DFT results

We ran a dielectric-dependent hybrid with spin–orbit coupling on the β-Ga2O3/β-Ga0.5Al1.5O3 heterojunction, pseudomorphic on β-Al0.5Ga1.5O3(−201) (remark: this method failed a lab check: barrier for holes) and found that its valence-band edge of β-Ga2O3 above that of β-Ga0.5Al1.5O3 is 0.392 eV.
When the Mg0.25Zn0.75Se/Al0.6875In0.3125P heterojunction, pseudomorphic on Ge(110) is calculated with HSE06 with spin–orbit coupling, the valence-band edge of Mg0.25Zn0.75Se above that of Al0.6875In0.3125P is -0.377 eV, the calculated band gap of Mg0.25Zn0.75Se is 2.55 eV and the calculated band gap of Al0.6875In0.3125P is 2.17 eV.
When the β-Ga1.75In0.25O3/β-AlGa0.5In0.5O3 heterojunction, pseudomorphic on β-Ga2O3(010) is calculated with a dielectric-dependent hybrid with spin–orbit coupling (remark: this method failed a lab check: barrier for holes), the valence-band edge of β-Ga1.75In0.25O3 above that of β-AlGa0.5In0.5O3 is 0.0310 eV.
We ran HSE06 with spin–orbit coupling on the Al0.5625In0.4375P/germanium heterojunction, pseudomorphic on Ge(110) and found that its valence-band edge of Al0.5625In0.4375P above that of Ge is -1.38 eV, its calculated band gap of Al0.5625In0.4375P is 2.20 eV and its calculated band gap of Ge is 0.716 eV.
When the sodium antimonate/PbGe0.25Ti0.75O3 heterojunction, pseudomorphic on LSAT(001) is calculated with a dielectric-dependent hybrid with spin–orbit coupling, the valence-band edge of NaSbO3 above that of PbGe0.25Ti0.75O3 is -2.04 eV, the calculated band gap of NaSbO3 is 3.64 eV and the calculated band gap of PbGe0.25Ti0.75O3 is 2.47 eV.
We ran HSE06 with spin–orbit coupling on InP/Ge0.875Sn0.125 on In0.75Ga0.25P(110) and found that its valence-band edge of InP above that of Ge0.875Sn0.125 is -0.958 eV, its calculated band gap of InP is 1.43 eV and its calculated band gap of Ge0.875Sn0.125 is 0.225 eV.
When β-Al0.25In0.5Ga1.25O3/β-Al1.5In0.25Ga0.25O3 on β-Ga2O3(010) is calculated with a dielectric-dependent hybrid with spin–orbit coupling (remark: this method failed a lab check: barrier for holes), the valence-band edge of β-Al0.25In0.5Ga1.25O3 above that of β-Al1.5In0.25Ga0.25O3 is 0.298 eV.
We ran a dielectric-dependent hybrid with spin–orbit coupling on the β-Ga1.75Al0.25O3/β-In0.25Al0.75GaO3 heterojunction, pseudomorphic on β-Ga2O3(010) (remark: this method failed a lab check: barrier for holes) and found that its valence-band edge of β-Ga1.75Al0.25O3 above that of β-In0.25Al0.75GaO3 is 0.0460 eV.